Simulation summary

Rb2MnCl4 (rubidium manganese chloride) in No. 139 by r2SCAN+U+rVV10 fit to orders -> spin-wave bandwidth (total-energy mapping method) 13 meV, Curie–Weiss temperature ΘCW from exchange parameters fitted to magnetic orderings -135 K, spin-wave speed c from a spin model fitted to the energies of magnetic orderings 6.8 km s⁻¹
NiCoF6 (nickel cobalt fluoride) in No. 148 by r2SCAN+U fit to orders -> spin-wave bandwidth (total-energy mapping method) 86 meV
cubic perovskite TlMnCl3 by r2SCAN+U fit to orders -> spin-wave bandwidth (total-energy mapping method) 16 meV, Curie–Weiss temperature ΘCW from exchange parameters fitted to magnetic orderings -188 K, spin-wave speed c from a spin model fitted to the energies of magnetic orderings 6.9 km s⁻¹, T_N^MF (total-energy mapping) 152 K [lab value: Curie-Weiss temperature = -231 K (powder, fit above 160 K)]
CoF4 (cobalt fluoride) in No. 14 by r2SCAN+U fit to orders -> spin-wave bandwidth (total-energy mapping method) 16 meV, Curie–Weiss temperature ΘCW from exchange parameters fitted to magnetic orderings 44 K, spin-wave speed c from a spin model fitted to the energies of magnetic orderings 0.5 km s⁻¹, T_N^MF (total-energy mapping) 46 K
Tl2CoMnCl6 (thallium cobalt manganese chloride) in No. 123 by r2SCAN+U+rVV10 fit to orders -> spin-wave bandwidth (total-energy mapping method) 51 meV, Curie–Weiss temperature ΘCW from exchange parameters fitted to magnetic orderings -281 K, spin-wave speed c from a spin model fitted to the energies of magnetic orderings 12.5 km s⁻¹
Co2PtS3 (cobalt platinum sulfide) in No. 115 by r2SCAN+rVV10 fit to orders -> spin-wave bandwidth (total-energy mapping method) 134 meV, Curie–Weiss temperature ΘCW from exchange parameters fitted to magnetic orderings -875 K
NiCrF6 (nickel chromium fluoride) in No. 148 by r2SCAN+U+rVV10 fit to orders -> spin-wave bandwidth (total-energy mapping method) 22 meV, Curie–Weiss temperature ΘCW from exchange parameters fitted to magnetic orderings -70 K
MgNiO2 in P4/mmm by r2SCAN+U+rVV10 fit to orders -> spin-wave bandwidth (total-energy mapping method) 134 meV, Curie–Weiss temperature ΘCW from exchange parameters fitted to magnetic orderings -535 K, spin-wave speed c from a spin model fitted to the energies of magnetic orderings 47.6 km s⁻¹
CoVO3 (cobalt vanadium oxide) in No. 2, transition: Néel by r2SCAN+U fit to orders -> spin-wave bandwidth (total-energy mapping method) 108 meV, spin-wave speed c from a spin model fitted to the energies of magnetic orderings 8.0 km s⁻¹
CoI2 (cobalt iodide) in No. 122 by r2SCAN+rVV10 fit to orders -> spin-wave bandwidth (total-energy mapping method) 38 meV, Curie–Weiss temperature ΘCW from exchange parameters fitted to magnetic orderings -234 K, spin-wave speed c from a spin model fitted to the energies of magnetic orderings 16.6 km s⁻¹ [lab value: CoI2 (P-3m1): Curie-Weiss temperature = 0 K (fit above 195 K)]
FrFeF4 (francium iron fluoride) in No. 123 by r2SCAN+U fit to orders -> spin-wave bandwidth (total-energy mapping method) 41 meV, Curie–Weiss temperature ΘCW from exchange parameters fitted to magnetic orderings -409 K, spin-wave speed c from a spin model fitted to the energies of magnetic orderings 17.0 km s⁻¹, T_N^MF (total-energy mapping) 391 K
CsCoFeO4 in C2 by r2SCAN+U fit to orders -> spin-wave bandwidth (total-energy mapping method) 251 meV, Curie–Weiss temperature ΘCW from exchange parameters fitted to magnetic orderings -2530 K, spin-wave speed c from a spin model fitted to the energies of magnetic orderings 63.5 km s⁻¹, T_N^MF (total-energy mapping) 2242 K
CdCr2Te4 in Fd-3m by r2SCAN fit to orders -> spin-wave bandwidth (total-energy mapping method) 95 meV, Curie–Weiss temperature ΘCW from exchange parameters fitted to magnetic orderings 350 K, spin-wave stiffness D from energy mapping 84 meV Å²
LiCoF4 (lithium cobalt fluoride) in No. 14 by r2SCAN+U fit to orders -> spin-wave bandwidth (total-energy mapping method) 29 meV, Curie–Weiss temperature ΘCW from exchange parameters fitted to magnetic orderings -222 K, spin-wave speed c from a spin model fitted to the energies of magnetic orderings 12.0 km s⁻¹, T_N^MF (total-energy mapping) 221 K
HeCoF3 in No. 140 by r2SCAN+U fit to orders -> spin-wave bandwidth (total-energy mapping method) 102 meV, Curie–Weiss temperature ΘCW from exchange parameters fitted to magnetic orderings -868 K, spin-wave speed c from a spin model fitted to the energies of magnetic orderings 32.5 km s⁻¹, T_N^MF (total-energy mapping) 773 K
tetragonal perovskite BiCoO3 by r2SCAN+U fit to orders -> spin-wave bandwidth (total-energy mapping method) 72 meV, Curie–Weiss temperature ΘCW from exchange parameters fitted to magnetic orderings -651 K, spin-wave speed c from a spin model fitted to the energies of magnetic orderings 28.5 km s⁻¹, T_N^MF (total-energy mapping) 550 K
CaMnF5 (calcium manganese fluoride) in No. 15 by r2SCAN+U fit to orders -> spin-wave bandwidth (total-energy mapping method) 11 meV, Curie–Weiss temperature ΘCW from exchange parameters fitted to magnetic orderings -82 K, spin-wave speed c from a spin model fitted to the energies of magnetic orderings 6.4 km s⁻¹, T_N^MF (total-energy mapping) 84 K
NiMnF6 (nickel manganese fluoride) in No. 148 by r2SCAN+U fit to orders -> spin-wave bandwidth (total-energy mapping method) 27 meV, Curie–Weiss temperature ΘCW from exchange parameters fitted to magnetic orderings 60 K, spin-wave stiffness D from energy mapping 26 meV Å² [lab value: Curie-Weiss temperature = 44 K (LiSbF6 type)]
Cs2NiPdF6 (cesium nickel palladium fluoride) in No. 123 by r2SCAN+U fit to orders -> spin-wave bandwidth (total-energy mapping method) 350 meV, Curie–Weiss temperature ΘCW from exchange parameters fitted to magnetic orderings -678 K, spin-wave speed c from a spin model fitted to the energies of magnetic orderings 45.1 km s⁻¹, T_N^MF (total-energy mapping) 898 K
KCoO2 in I-42d by r2SCAN+U fit to orders -> spin-wave bandwidth (total-energy mapping method) 146 meV, Curie–Weiss temperature ΘCW from exchange parameters fitted to magnetic orderings -1366 K, spin-wave speed c from a spin model fitted to the energies of magnetic orderings 47.5 km s⁻¹, T_N^MF (total-energy mapping) 1131 K
MnO2 (manganese oxide) in No. 10, transition: Curie by r2SCAN+U fit to orders -> spin-wave bandwidth (total-energy mapping method) 39 meV, spin-wave stiffness D from energy mapping 42 meV Å²
KCrI3 in Pnma by r2SCAN fit to orders -> spin-wave bandwidth (total-energy mapping method) 85 meV, Curie–Weiss temperature ΘCW from exchange parameters fitted to magnetic orderings 329 K, spin-wave stiffness D from energy mapping 208 meV Å²
cubic perovskite AgNiF3 in No. 221 by r2SCAN+U fit to orders -> spin-wave bandwidth (total-energy mapping method) 78 meV, Curie–Weiss temperature ΘCW from exchange parameters fitted to magnetic orderings -325 K, spin-wave speed c from a spin model fitted to the energies of magnetic orderings 26.9 km s⁻¹, T_N^MF (total-energy mapping) 303 K
NaLiMnO3 (sodium lithium manganese oxide) in No. 12 by r2SCAN+U fit to orders -> spin-wave bandwidth (total-energy mapping method) 9 meV, Curie–Weiss temperature ΘCW from exchange parameters fitted to magnetic orderings 30 K, spin-wave stiffness D from energy mapping 5 meV Å²
RbPdCrF6 in Pnma by r2SCAN+U fit to orders -> spin-wave bandwidth (total-energy mapping method) 37 meV, Curie–Weiss temperature ΘCW from exchange parameters fitted to magnetic orderings -137 K, spin-wave stiffness D from energy mapping 247 meV Å²
Sr2CrOsO6 in R-3, transition: Curie by r2SCAN+rVV10 fit to orders -> spin-wave bandwidth (total-energy mapping method) 206 meV
Cr2TaO6 (chromium tantalum oxide) in No. 4 by r2SCAN+U+rVV10 fit to orders -> spin-wave bandwidth (total-energy mapping method) 247 meV, Curie–Weiss temperature ΘCW from exchange parameters fitted to magnetic orderings 715 K, spin-wave stiffness D from energy mapping 149 meV Å²
ZnCr2Se4 (zinc chromium selenide) in No. 227 by r2SCAN fit to orders -> spin-wave bandwidth (total-energy mapping method) 56 meV, Curie–Weiss temperature ΘCW from exchange parameters fitted to magnetic orderings 193 K [lab value: Curie-Weiss temperature = 115 K (spinel)]
cubic perovskite RbMnCl3 by r2SCAN+U fit to orders -> spin-wave bandwidth (total-energy mapping method) 14 meV, Curie–Weiss temperature ΘCW from exchange parameters fitted to magnetic orderings -165 K, spin-wave speed c from a spin model fitted to the energies of magnetic orderings 6.0 km s⁻¹, T_N^MF (total-energy mapping) 132 K [lab value: Curie-Weiss temperature = -263 K (cubic, high-pressure phase)]
rhombohedral LaFeO3 by r2SCAN+U fit to orders -> spin-wave bandwidth (total-energy mapping method) 95 meV, Curie–Weiss temperature ΘCW from exchange parameters fitted to magnetic orderings -1078 K, spin-wave speed c from a spin model fitted to the energies of magnetic orderings 32.4 km s⁻¹, T_N^MF (total-energy mapping) 930 K [lab value: LaFeO3 (Pnma): Curie-Weiss temperature = -2000 K (very approximate, Curie-Weiss law poorly obeyed)]
Rb2CrBr2Cl2 in No. 64 by r2SCAN+rVV10 fit to orders -> spin-wave bandwidth (total-energy mapping method) 122 meV, Curie–Weiss temperature ΘCW from exchange parameters fitted to magnetic orderings 473 K
Hg3CrO2F6 in No. 166 by r2SCAN+U+rVV10 fit to orders -> spin-wave bandwidth (total-energy mapping method) 9 meV, Curie–Weiss temperature ΘCW from exchange parameters fitted to magnetic orderings 27 K, spin-wave stiffness D from energy mapping 47 meV Å²